Computed values

r²SCAN ΔSCF on HSE06 geometries predicts that a C atom (bonded to 1 F at 1.39 Å and 3 C at 1.55 to 1.64 Å; bonded to the added F; 1.0 Å into the 4H-SiC from the interface at the Si face (0001) of 4H-SiC) at a regular C-C bond with added 2 F (charge 0; 0.4 Å into the 4H-SiC from the interface at the Si face (0001) of 4H-SiC) in a stack of SiO2 on the polar faces of 4H-SiC (model 4) (remark: atoms' shifts narrowly missed their lab check; one small model of the interface; a bond of the stack has broken; the named bond stays whole, and another breaks) has a XPS binding-energy shift of C 1s from the same atom's defect-free value of 1.84 eV. PBEsol ΔSCF on r²SCAN+rVV10 geometries gives a C atom (in C8H21N2Si; bonded to 3 H and C; one of 4 alike) of reacted SiH2(NEt2)2 (split into C8H21N2Si (on O) and H (on Mo)) on Mo(110), with half a layer of O in threefold hollows (2×1) (coverage 0.55 per nm²) (remark: not checked against measurements; other products may be lower; the hole is probably overscreened in this small cell) a core-level C 1s binding-energy shift (relative to C bonded to 3 H and C in gaseous SiH2(NEt2)2, after adding the adsorbate-free surface's work function) of -0.03 eV.